First-principles data

compound  space group  system  method  V/N [Å³/atom]
Sn₂AuSb₂  Aea2  under biaxial strain of +1% in the (001) plane  SevenNet-0 (machine-learned potential)  27.0
ordered Hg₀.₈Cd₀.₂Te  Imm2  -  vdW-DF-cx  34.2
TaMo₃S₆Se₂  P3m1  under biaxial strain of -1.5% in the (0001) plane  PBE+D3(BJ)  17.8
HfLi₈O₆  R-3  under biaxial strain of -1.2% in the (11-20) plane  PET-OMAD-S+D3(BJ) (machine-learned potential)  8.3